Calculated properties

* dissociation of adsorbed Mo(OH) into Mo* and OH* on Mo(110): harmonic transition-state theory on RPBE//rev-vdW-DF2 decadic logarithm of the forward rate coefficient in s⁻¹ at 200 °C 9.5, decadic logarithm of the forward rate coefficient in s⁻¹ at 300 °C 10.1, decadic logarithm of the forward rate coefficient in s⁻¹ at 400 °C 10.5, log10 of the site-normalized backward rate constant in s⁻¹ at unit coverages, 300 °C 8.0
* CH$_{3}$* dissociation to CH$_{2}$* + H* at the (10$\bar{1}$5) surface of ruthenium: harmonic transition-state theory on rev-vdW-DF2 (remark: this method missed its lab check on barriers) decadic logarithm of the forward rate coefficient in s⁻¹ at 200 °C 7.8, decadic logarithm of the forward rate coefficient in s⁻¹ at 300 °C 8.7, decadic logarithm of the forward rate coefficient in s⁻¹ at 400 °C 9.3, log10 of the site-normalized backward rate constant in s⁻¹ at unit coverages, 300 °C 6.8